How well do first-principles methods describe rhombohedral Sm?

Bulk modulus: lab: 38 GPa (293 K, adiabatic) | calculated: r²SCAN 33 GPa